Simulation summary

HSE06 with spin–orbit coupling predicts that In7AlSb8 in #216 has a 300 K intrinsic carrier concentration of 7e+14 per cm³, a 600 K intrinsic carrier concentration of 9e+16 per cm³ and a 900 K intrinsic carrier concentration of 6.4e+17 per cm³.
r2SCAN with spin–orbit coupling gives AgCd2AlSe4 in I-42m a 900 K intrinsic carrier concentration of 1.8e+16 per cm³.
r2SCAN with spin–orbit coupling gives LaAs2 in #14 (remark: The undoped crystal's own electrons and holes change the coefficient by 10 μV/K or more up to 10¹⁸ per cm³ at 300 K, up to 10¹⁹ at 600 K and up to 10²⁰ at 900 K, and the second set's often at heavier doping and lower temperature too. Those values, of which some even have their sign reversed, hang on the gap, and on giving electrons and holes the same relaxation time. r2SCAN usually makes a gap too narrow. HSE06 gives these bands a gap of 0.37 eV) a 300 K intrinsic carrier concentration of 8.2e+16 per cm³, a 600 K intrinsic carrier concentration of 4.1e+18 per cm³ and a 900 K intrinsic carrier concentration of 2.1e+19 per cm³.
HSE06 with spin–orbit coupling gives BiSb3Te6 in #160 a 300 K intrinsic carrier concentration of 6.3e+17 per cm³, a 600 K intrinsic carrier concentration of 7e+18 per cm³ and a 900 K intrinsic carrier concentration of 2.2e+19 per cm³.